crystal, space group, case, method, result
K2NiF4-type Ca2SiO4, I4/mmm, "Fe on Ca's site, in the growth that favours it most", r²SCAN with HSE06 band edges, formation energy at the VBM for charge state +2 -1.33 eV
P3121 GeO2(10-11) on Aea2 Si2CN4(100), -, -, r²SCAN+rVV10, work of separation per unit area 2.38 J/m^2; interfacial dipole energy -0.13 eV
C7H14N4OS, P-1, -, r²SCAN+rVV10 shifted to the HSE06 gap, Abbe value 12
LaYCo8B2, P6/mmm, -, r2SCAN, energy above the ground-state hull 75 meV atom⁻¹; DOS at EF 0.50 per eV per atom; bare electronic specific heat coefficient γ 14.2 mJ/(mol K²)